DFT results

At the r²SCAN+rVV10 with HSE06 band edges level, a MgH2(100)/B4C(010) heterostructure shows a barrier height for holes going from the film to the substrate of -0.93 eV and a barrier height for electrons going from the substrate to the film of 0.16 eV. According to r²SCAN+rVV10 with HSE06 band edges, a CeO2(110)/Sr2PdO3(001) heterostructure has a barrier height for holes going from the film to the substrate of -0.84 eV and a barrier height for electrons going from the substrate to the film of 0.60 eV. At the r²SCAN+rVV10 with HSE06 band edges level, P-3m1 Ba5Ta4O15(0001) on Pbam Ca2SnO4(010) shows a barrier height for holes going from the film to the substrate of -0.75 eV and a barrier height for electrons going from the substrate to the film of -0.88 eV. According to r²SCAN+rVV10 with HSE06 band edges, a Si3Ge(110) [diamond structure (100)]/LaCuOSe(102) heterostructure has a barrier height for holes going from the film to the substrate of 0.87 eV and a barrier height for electrons going from the substrate to the film of -0.93 eV.